Q: What does r2SCAN meta-GGA give for the (110) half-Heusler YAuSn surface (YAuSn-terminated, with YAuSn beneath, from the bulk band edges)?
A: The electron affinity χ is 3.85 eV.

Task: estimate the r2SCAN meta-GGA result for a (210)-oriented surface of changchengite (BiIrS) (Ir-terminated, with Bi₂S₂ beneath, from the bulk band edges).
Answer: electron affinity χ 3.88 eV

Task: estimate the r2SCAN+rVV10 result for the (101) BaMnBiF surface (P4/nmm) (Ba-terminated, with MnF beneath, from the bulk band edges).
Answer: electron affinity χ 1.68 eV

Q: What does r2SCAN meta-GGA give for the (101) TiGeO₄ surface (I4̄m2) (O-terminated, with Ge beneath, from the bulk band edges)?
A: The electron affinity χ is 4.91 eV.

Q: What does HSE06 hybrid DFT give for the (101) Sr₂PO₃N surface (Pnma) (terminated by 2 O, with Sr beneath, from the bulk band edges)?
A: The electron affinity χ is -0.14 eV.

Q: What does HSE06 hybrid DFT give for the (100) MgCdTe₂ surface (Pmc2₁) (MgTe-terminated, with CdTe beneath, from the bulk band edges)?
A: The electron affinity χ is 3.59 eV.

Task: estimate the HSE06 hybrid DFT result for the (100) alpha-molybdenum trioxide surface (Pnma) (O-terminated, with Mo beneath, from the bulk band edges).
Answer: electron affinity χ 6.30 eV
In experiments on MoO3 (Pnma), the electron affinity is 6.4 eV.

Task: estimate the r2SCAN meta-GGA result for the (101) BaCuV₂O₇ surface (Pnma) (terminated by 2 O, with Cu, V, 2 O and 2 O beneath, from the bulk band edges).
Answer: electron affinity χ 6.16 eV

Task: estimate the r2SCAN+U result for the (111̄) nickel pyrophosphate surface (C2/m) (terminated by 2 O, with P beneath, from the bulk band edges).
Answer: electron affinity χ 5.45 eV

Q: What does r2SCAN meta-GGA give for the (101̄) LiBrO₄·H₂O surface (C2/c) (O-terminated, with BrO₂H beneath, from the bulk band edges)?
A: The electron affinity χ is 4.72 eV.

Q: What does HSE06 hybrid DFT give for the (110) surface of AgAlO2 (Pna21) (ending in AlO over O, from the bulk band edges)?
A: The electron affinity χ is 5.12 eV.

Task: estimate the r2SCAN meta-GGA result for the (101) Sr₂CoN₂ surface (I4/mmm) (Sr-terminated, with N beneath, from the bulk band edges).
Answer: electron affinity χ 1.47 eV

Task: estimate the HSE06 hybrid DFT result for the (101) Gd₅Y₃O₁₂ surface (I2₁2₁2₁) (GdO₃-terminated, with 2 Gd beneath, from the bulk band edges).
Answer: electron affinity χ 0.23 eV

Task: estimate the r2SCAN+rVV10 result for the (103) Cu₂BeGeTe₄ surface (I4̄) (Te-terminated, with Cu, Te and Ge beneath, from the bulk band edges).
Answer: electron affinity χ 4.98 eV

Q: What does HSE06 hybrid DFT give for the (001) Cd₂SeS surface (I4̄2d) (terminated by half a layer of Cd, with SeS beneath, from the bulk band edges)?
A: The electron affinity χ is 4.25 eV.

Task: estimate the r2SCAN+rVV10 result for the (001) Bi₃PS₃ surface (P2₁/m) (S-terminated, with Bi₂P beneath, from the bulk band edges).
Answer: electron affinity χ 3.94 eV